{"compound": "TiSnSe3Te", "space_group": "P2_1/m, no. 11", "method": "rev-vdW-DF2", "heat of formation [eV per atom]": -0.61}
{"compound": "ordered Ba0.5Sr0.5HfO3", "space_group": "Cmmm, no. 65", "method": "DFT-PBE", "remark": "doubtful: it includes the strain energy of another functional's geometry", "heat of formation [eV per atom]": -3.28}
{"compound": "ZrGeSiN4", "space_group": "Pm, no. 6", "method": "DFT-PBE", "remark": "doubtful: it includes the strain energy of another functional's geometry", "heat of formation [eV per atom]": -0.63}
{"compound": "ordered Cd0.5Hg0.5S0.75Se0.25", "space_group": "Pmm2, no. 25", "method": "MS2", "remark": "doubtful: it includes the strain energy of another functional's geometry", "heat of formation [eV per atom]": -0.35}
{"compound": "NbTi7C4", "space_group": "R3m, no. 160", "method": "SevenNet-l3i5 (machine-learned potential)", "heat of formation [eV per atom]": -0.68}
{"compound": "NaLiB2O4", "space_group": "C2", "method": "DFT-PBE", "heat of formation [eV per atom]": -2.25}
{"compound": "FeTaO2Se2", "space_group": "P2/m", "method": "AM05", "remark": "doubtful: it includes the strain energy of another functional's geometry", "heat of formation [eV per atom]": -1.18}
{"compound": "ordered In0.2Ga0.4Al0.4As", "space_group": "R3m, no. 160", "method": "DFT-PBEsol", "heat of formation [eV per atom]": -0.32}
{"compound": "CO2 (carbon dioxide)", "space_group": "P6_222, no. 180", "method": "DFT-PBE", "remark": "doubtful: it includes the strain energy of another functional's geometry", "heat of formation [eV per atom]": -0.67}
{"compound": "Zn4CdAu2Pd", "space_group": "R-3m, no. 166", "method": "PET-OMat-S (machine-learned potential)", "heat of formation [eV per atom]": -0.24}
{"compound": "ordered InTe0.25Se0.25S0.5", "space_group": "P3m1, no. 156", "method": "rVV10", "heat of formation [eV per atom]": -0.47}
{"compound": "GeBi2S2Te2", "space_group": "R3m, no. 160", "method": "rVV10", "heat of formation [eV per atom]": -0.27}